| Compound | Symmetry | Method | Result |
|---|---|---|---|
| BrPo | C2/m, monoclinic | r²SCAN+rVV10 | atomic volume 34.6 A^3/atom |
| Ga2PdRh | P4/mmm, tetragonal | r2SCAN meta-GGA | interband part of Im ε(ω) at a photon energy of 0.5 eV 27; interband part of Im ε(ω) at a photon energy of 0.75 eV 17; interband part of Im ε(ω) at a photon energy of 1 eV 18; interband part of Im ε(ω) at a photon energy of 1.25 eV 21; interband part of Im ε(ω) at a photon energy of 1.5 eV 14; interband part of Im ε(ω) at a photon energy of 2 eV 12 |
| PaS3Tl | R-3, rhombohedral | r²SCAN+rVV10 | elastic tensor component C15 2.5 GPa |
| GaGeSr2 | P2_1/m, monoclinic | r2SCAN meta-GGA | optical reflectivity R at 450 nm 45 %; optical reflectivity R at 550 nm 44 %; optical reflectivity R at 633 nm 44 %; optical reflectivity R at 650 nm 42 % |
| Ge2Pd2Th | I4/mmm, tetragonal | r2SCAN meta-GGA | number of 4s electrons per germanium atom in filled states 1.3; Ge 4s-band center vs. EF (occupied states) -9.23 eV; number of 4p electrons per germanium atom in filled states 2.8; Ge 4p-band center vs. EF (occupied states) -3.44 eV |
| Ag3CaY | Cmcm, orthorhombic | r2SCAN meta-GGA | resistivity–mean free path product along the worst axis 19.2 ×10⁻¹⁶ Ω m² |
| IrO12P3Ta | P1, triclinic | r2SCAN meta-GGA | dNN(P–O) 1.50 Å; dNN(Ta–O) 1.94 Å; dNN(Ir–O) 1.95 Å |
| Cu2FePt2 | C2/m, monoclinic | r2SCAN meta-GGA | number of 3d electrons per iron atom in filled states 6.5; Fe 3d-band center vs. EF (occupied states) -3.78 eV; number of 5d electrons per platinum atom in filled states 9.1; Pt 5d-band center vs. EF (occupied states) -3.55 eV; number of 3d electrons per copper atom in filled states 9.7; Cu 3d-band center vs. EF (occupied states) -2.76 eV |
| HfIr2LaTa | I-4m2, tetragonal | r2SCAN meta-GGA | wavelength of the dip in R(λ) 420 nm; reflectance at the local minimum of the reflection spectrum 39 % |
| Al6Rh5 | Immm, orthorhombic | r2SCAN meta-GGA | incompressibility 185 GPa |
| Ba2Pt6GeAs | R-3m | r2SCAN meta-GGA | optical reflectivity R at 450 nm 47 %; optical reflectivity R at 550 nm 48 %; optical reflectivity R at 633 nm 48 %; optical reflectivity R at 650 nm 48 % |
| Cd2H6Ru | Fm-3m, cubic | r²SCAN with spin–orbit coupling | energy separation of the spin-split valence bands 0.00 meV; VB spin-splitting coefficient α 0.00 eV Å; conduction-band spin splitting Δc 0.00 meV; linear spin-splitting coefficient of the conduction band 0.00 eV Å |
| RuBr4 | Cmmm | r²SCAN+rVV10 | magnetization M 0.00 μ_B/atom |
| La2Mo2O7 | Pnnm, orthorhombic | r²SCAN+U | slope of ln(magnetic moment) vs. ln(volume) 2.77; K 128 GPa |
| C14H8N6O4Pb | P2_12_12, orthorhombic | r²SCAN+rVV10 | number of 6s electrons per lead atom in filled states 1.9; mean energy of the filled lead 6s states measured from the valence band edge -6.01 eV; number of 6p electrons per lead atom in filled states 0.9; mean energy of the filled lead 6p states measured from the valence band edge -3.91 eV; number of 2p electrons per carbon atom in filled states 2.3; mean energy of the filled carbon 2p states measured from the valence band edge -5.57 eV |
| Br4Ra4Sb | C2/m, monoclinic | r²SCAN+rVV10 | Bader volume averaged over Ra sites 36.1 Å^3; Bader volume averaged over Sb sites 60.2 Å^3; Bader volume averaged over Br sites 45.5 Å^3 |